Simulation summary

Q: What does PBEsol on r2SCAN geometries give for Sb migration by the vacancy mechanism in RuTi (Pm-3m) (on Ru's site, paired with a vacancy of Ru) (remark: the same calculation in r2SCAN missed its lab check; a structure wasn't relaxed in its final electronic state; an upper bound)?
A: The activation energy of diffusion at a fixed vacancy concentration is 3.94 eV.

Task: estimate the RPBE on r2SCAN geometries result for palladium diffusion via vacancies in tetragonal IrO2 (P4_2/mnm, tetragonal) (Ir-site substitutional–vacancy pair, vacancy also on the Ir site) (remark: the same calculation in r2SCAN missed its lab check; a structure wasn't relaxed in its final electronic state).
Answer: activation energy of diffusion at a fixed vacancy concentration 3.81 eV

Q: What does RPBE on r2SCAN geometries give for vanadium diffusion via vacancies in hexagonal TaN (P-62m, hexagonal) (Ta-site substitutional–vacancy pair, vacancy also on the Ta site) (remark: the same calculation in r2SCAN missed its lab check; may not be converged with the cell's size)?
A: The activation energy of diffusion at a fixed vacancy concentration is 3.78 eV.

Task: estimate the r²SCAN result for antimony diffusion via vacancies in hexagonal Ti2AlN (P6_3/mmc, hexagonal) (Al-site substitutional–vacancy pair, vacancy also on the Al site) (remark: this method missed its lab check).
Answer: activation energy of diffusion at a fixed vacancy concentration 0.38 eV

Task: estimate the r²SCAN result for rhodium diffusion via vacancies in tetragonal Ru2Al3 (I4/mmm, tetragonal) (Ru-site substitutional–vacancy pair, vacancy also on the Ru site) (remark: this method missed its lab check; an upper bound).
Answer: activation energy of diffusion at a fixed vacancy concentration 3.17 eV

Task: estimate the r²SCAN result for Mn migration by the vacancy mechanism in Mo3Si (Pm-3n) (on Mo's site, paired with a vacancy of Mo) (remark: this method missed its lab check; an upper bound).
Answer: activation energy of diffusion at a fixed vacancy concentration 2.55 eV

Q: What does r²SCAN give for Al migration by the vacancy mechanism in NbSi2 (P6222) (on Si's site, paired with a vacancy of Si) (remark: this method missed its lab check)?
A: The activation energy of diffusion at a fixed vacancy concentration is 0.86 eV.

Q: What does PBEsol on r2SCAN geometries give for gallium diffusion via vacancies in hexagonal VN (P-6m2, hexagonal) (N-site substitutional–vacancy pair, vacancy also on the N site) (remark: the same calculation in r2SCAN missed its lab check; a structure wasn't relaxed in its final electronic state; an upper bound)?
A: The activation energy of diffusion at a fixed vacancy concentration is 2.72 eV.

Q: What does optB86b-vdW on r2SCAN geometries give for Os migration by the vacancy mechanism in MoN (Pnma) (on Mo's site, paired with a vacancy of Mo, axes b < c < a) (remark: the same calculation in r2SCAN missed its lab check; the perfect host can distort, which makes this less sure)?
A: The activation energy of diffusion at a fixed vacancy concentration is 2.78 eV.

Q: What does optB86b-vdW on r2SCAN geometries give for Ga migration by the vacancy mechanism in WC (P-6m2) (on W's site, paired with a vacancy of W) (remark: the same calculation in r2SCAN missed its lab check)?
A: The activation energy of diffusion at a fixed vacancy concentration is 2.65 eV.

Task: estimate the PBEsol on r2SCAN geometries result for Cu migration by the vacancy mechanism in ZrSi2 (Cmcm) (on Zr's site, paired with a vacancy of Zr, axes c < a < b) (remark: the same calculation in r2SCAN missed its lab check).
Answer: activation energy of diffusion at a fixed vacancy concentration 3.40 eV

Task: estimate the RPBE on r2SCAN geometries result for Ti migration by the vacancy mechanism in NbAl3 (I4/mmm) (on Al's site, paired with a vacancy of Al) (remark: the same calculation in r2SCAN missed its lab check; an upper bound).
Answer: activation energy of diffusion at a fixed vacancy concentration 1.04 eV